* tetragonal Be₇Hg₃₂Se₄₀Tc in P4̄: r2SCAN+rVV10 D_calc 7.69 g/cm^3, energy above the convex hull of competing phases 65 meV atom⁻¹, atomization energy per atom 2.39 eV per atom, density of states at the Fermi level 0.02 per eV per atom
* (001) orthorhombic Hf₂N₂Te surface in Immm: r2SCAN specific surface energy 0.6 J/m²
* AlMoSb11As11Te36 in P1: r2SCAN+rVV10 maximum local moment m_max 2.14 Bohr magnetons, saturation magnetisation μ_0M_s 0.00 T, energy by which FM order is favored over the best competing order -4 meV per magnetic atom
* monoclinic In₄O₂₁P₆ in C2: derived from a search for surface states (r2SCAN) fraction of the bulk semilocal band gap retained at the surface 50 %
* orthorhombic La₂N₃ in Cmcm: r2SCAN atomic volume 17 A^3/atom
* Ta2O5 in C2/m: r2SCAN calculated energy gap 2.9 eV; vs measured: Ta2O5 (phase not stated): band gap 4.0 eV
* orthorhombic Bi₃Ge₂O₁₁Pt in Pnnn: r2SCAN atomic volume 12 A^3/atom
* tetragonal Cd₄OTe₃ in I4̄2m: r2SCAN+rVV10 D_calc 6.14 g/cm^3, energy above the convex hull of competing phases 94 meV atom⁻¹, atomization energy per atom 2.56 eV per atom
* trigonal Br₁₄Cl₁₈Ge₇Sc₆ in P3: r2SCAN+rVV10 calculated minimum direct band gap 2.55 eV
* orthorhombic CaGe₃Tb in Pmmn: r2SCAN atomic volume 23 A^3/atom
* AcIrSe3 in Pnma: r2SCAN atomic volume 24 A^3/atom
* hexagonal CuScSn in P6₃mc: HSE06 atomic volume 19 A^3/atom
* KZr2BO2 in P-3m1: r2SCAN calculated energy gap 0.0 eV
* rhombohedral GaS₂Sc in R3̄m: r2SCAN calculated energy gap 0.4 eV
* rutile GeO₂: r2SCAN+rVV10 interband spacing to the next-higher band at the electron band edge 4.11 eV, minimum energy spacing between the highest and second-highest valence bands near the band edge 0.73 eV, mh* along the lightest direction 1.22 m_e, hole effective mass in the heaviest direction 1.84 m_e, splitting between the spin-up and spin-down valence band maxima 0.00 eV, energy separation to the next band at the valence band maximum 0.82 eV
* HfZrN2 in R-3m: r2SCAN net magnetization 0.0 μB/atom
* Ag2MgCl4 in Fd-3m: HSE06 calculated energy gap 3.9 eV
* triclinic FeHf₃Mo₁₇NiS₃₉ in P1: r2SCAN D_calc 5.10 g/cm^3, atomization energy per atom 4.89 eV per atom, density of states at the Fermi level 0.122 per eV per atom
* orthorhombic Ga₅Hf₁₅Sn₄ in Cmcm: r2SCAN shear modulus 74 GPa, Young's modulus 186 GPa
* scheelite CaO₄W: HSE06 net magnetization 0.0 μB/atom
* triclinic BrN₄₇W₂₄ in P1: r2SCAN atomic volume 20 A^3/atom
* Sb4(AsN2)(N3)11 in P1: r2SCAN+rVV10 ΔHf 0.6 eV per atom
* Lu15Bi16RhO48 in R3: r2SCANh calculated band gap with SOC 2.92 eV, D_calc 9.40 g/cm^3, energy above the convex hull of competing phases 54 meV atom⁻¹
* Ru2AlSi in Fm-3m: r2SCAN D_calc 8.45 g/cm^3, energy above the convex hull of competing phases 9 meV atom⁻¹, atomization energy per atom 5.97 eV per atom, density of states at the Fermi level 0.40 per eV per atom
* Pb2InTe2I in Cmcm: r2SCAN+rVV10 D_calc 7.30 g/cm^3, atomization energy per atom 3.01 eV per atom
* (110) tetragonal COZr₂ surface in P4/mmm: r2SCAN specific surface energy 1.4 J/m²
* (010) monoclinic As₂S₂Te surface in P2₁/c: r2SCAN+rVV10 specific surface energy 0.2 J/m²
* monoclinic S₅Sn₂Tl₂ in C2/c: HSE06 calculated minimum direct band gap 2.19 eV, calculated band gap with SOC 2.10 eV; vs measured: band gap 1.17 eV
* (011̄2) rhombohedral HgO₂Zn surface in R3̄m: r2SCAN E_vac − E_VBM 5.3 eV
* 2H delafossite AlCuO₂: r2SCAN ΔHf -2.3 eV per atom
* orthorhombic Al₂O₆W in Pbcn, point defect V_O⁰, O-rich: r2SCAN+U E_f 5.5 eV
* (210) orthorhombic Ga₂GeMgN₄ surface in Pmn2₁: r2SCAN specific surface energy 1.9 J/m²